Simulation summary

r2SCAN ΔSCF on r2SCAN+rVV10 geometries run on Ir(111), with a quarter layer of O in fcc hollows (2×2), S atom (bonded to O and 2 Cl, and to Ir of the surface) of intact adsorbed SOCl2, coverage 0.98 per nm² (remark: at best metastable, as a reacted form is lower) finished: core-level S 2p3/2 binding energy (from the Fermi level, calibrated to one measured line) = 165.78 eV
B3LYP-D4/C-PCM run on the first intermediate in the aqueous cleavage of the Si-N bond of Si(NHSiH3)(NH2)2-NHSiH3 (a cluster model of silicon nitride) by OH⁻ with N(CH3)4⁺, 3 further explicit waters, etchant at 1 mol/L, its parts already together, associative path; at this point: adduct finished: Si-N distance (bond to the leaving group) = 1.765 Å, Si-O distance (new bond) = 1.853 Å, angle between the new bond and the bond to the leaving group = 87 degrees
r2SCAN+rVV10//rev-vdW-DF2 run on reaction Ru(hfac)2(CO)2(g) + SiH(CH3)3(g) → Ru(s) + SiH3OC(CF3)(CHC(CF3)(O))(g) + Hhfac(g) + 3/2 C2H4(g) + 2 CO(g), Hhfac: hexafluoroacetylacetone (enol), hfac: hexafluoroacetylacetonate (remark: this method missed its lab check, putting depositions too far uphill) finished: electronic reaction energy = 5.18 eV, reaction free energy with each gas at 1 bar (200 °C) = 2.07 eV, reaction free energy with each gas at 1 bar (300 °C) = 1.49 eV, reaction free energy with each gas at 1 bar (400 °C) = 0.92 eV
LAK on r2SCAN geometries run on a-InGaZnO4 (cooling rate 3 K/ps), O atom (bonded to 3 In and 1 Zn; 2.98 Å from the defect) at an O vacancy with one H 2.9 Å away (charge -1; as H on metal; the missing O was bonded to 3 In; the metals nearest to the vacant site are In at 1.9 Å, In at 1.9 Å, In at 2.0 Å, Zn at 2.9 Å and Ga at 3.5 Å) (remark: such values missed their lab check; a learned potential made the glass; metals trap two of the electrons, and in HSE06 such forms are almost never as stable as charge +1; includes a lasting rearrangement of the glass) finished: quadrupole coupling C_Q of ¹⁷O = -3.18 MHz
DD-PBE0 on HSE06 geometries run on 4H-SiC in P6_3mc, No. 186, vanadium incorporated on the Si sublattice complexed with P incorporated on the Si sublattice, 4H polytype, charge 0, spin 1, on the quasi-cubic site of Si and the quasi-cubic site of Si, about C1 symmetry, nucleus: C with 3 Si at 1.84 to 1.85 Å and 1 V at 2.05 Å, 2.05 Å from the atom with the most spin finished: isotropic ¹³C hyperfine coupling a = -13.2 MHz, axial ¹³C hyperfine coupling b (A∥ = a + 2b) = 0.58 MHz, net spin on the atom (in its Voronoi cell) = 0.003 electrons
r2SCAN+rVV10 run on MFM capacitor at 0 V (ferroelectric: Pca21 Hf0.5Zr0.5O2 (111), both electrodes: Pt (111)), 6 cation planes thick, ordered alloy, fcc Pt strained to fit the film, abrupt single-domain model, polarization counted from cubic fluorite, with 1/2 O added and 1/2 H added for each outermost cation at its top interface, polarized toward the top interface, at the interface that the polarization points toward (remark: not checked against measurements; an electrode reconstructed; the film reconstructed here) finished: areal density of contacts from the film's O to the electrode's Pt = 8.8 per nm², shortest length of contacts from the film's O to the electrode's Pt = 2.07 Å, mean length of contacts from the film's O to the electrode's Pt = 2.19 Å, areal density of contacts from the film's Hf to the electrode's Pt = 6.6 per nm², shortest length of contacts from the film's Hf to the electrode's Pt = 3.32 Å, mean length of contacts from the film's Hf to the electrode's Pt = 3.49 Å
rev-vdW-DF2 run on bare rutile SnO2(110), ordered monolayer of the amine C18H39N (R-NH2 → RNH2*, R = octadecyl), 2.33 molecules per nm², 1 per cell (remark: not checked against measurements; sensitive to the slab's thickness) finished: reaction energy per molecule (from the uncoated surface and the gas, negative if favourable) = -3.41 eV, reaction energy per area (from the uncoated surface and the gas, negative if favourable) = -8.0 eV/nm²
r2SCAN on r2SCAN+rVV10 geometries run on p(2×2) asymmetric-dimer reconstruction of clean Ge(100), surface Ge atom (bonded to 3 Ge, and to N of the adsorbate; 0.5 Å below the adsorbate-free surface's top heavy atom; one of 2 alike) beside the adsorbed product of the step Ti(NMe2)4 → Ti(NMe2)3* + NMe2*, 0.78 nm⁻² coverage (remark: the product may have lower forms) finished: Bader charge of Ge (ground state) = 0.52 e, Bader charge of Ge (with the core hole, counting its charge) = 0.27 e, range of the initial-state Ge 3d5/2 shifts over the like atoms (highest less lowest) = 0.23 eV
DFT (r2SCAN) run on alpha-Al2O3 in R-3c, No. 167, Re_Al defect, total magnetic moment 1 μB for q = +3 and 2 μB for q = +2 (remark: such energies were too low in their lab check) finished: vertical emission energy if radiative (electron capture at charge +3) = 5.50 eV, vertical photoionization energy (hole release from charge +3) = 1.65 eV
HSE06 on r2SCAN+rVV10 geometries run on La- and Ta-codoped o-ZrO2 (Pca2₁), La at 6.25% and Ta at 6.25% of the cation sublattice, film orientation (001), biaxial strain 0%, one Zr28La2Ta2O64 SQS, switching path: uniform, via tetragonal (remark: not checked against measurements) finished: switching barrier = 30.6 meV per formula unit
r2SCAN + one-dimensional multiphonon theory with HSE06 coupling run on HfZrO4 in Pc, No. 7, Sb_Hf defect, total magnetic moment 1 μB for q = -4 and 0 μB for q = -5 (remark: one charge is never the lowest (negative U); the same atoms are lower as another defect; an unsure charge correction; the repulsion is overstated; such values missed their lab check badly, and real capture can be far faster) finished: direct multiphonon capture cross-section at 300 K (electron capture at charge -4) = 4e-23 cm²
HISS run on monoclinic ZrO2 in P21/c, Cd on Zr's site, net spin 1 μB at charge -1 and 0 μB at charge -2 (remark: one charge is never the lowest (negative U); such values missed their lab check) finished: relaxation energy (charge -1, from the geometry of charge -2) = 1.24 eV, Huang Rhys factor (charge -1, from the geometry of charge -2) = 31, effective phonon energy (charge -1, along the -1/-2 configuration coordinate) = 34 meV, relaxation energy (charge -2, from the geometry of charge -1) = 1.46 eV, Huang Rhys factor (charge -2, from the geometry of charge -1) = 35, effective phonon energy (charge -2, along the -1/-2 configuration coordinate) = 37 meV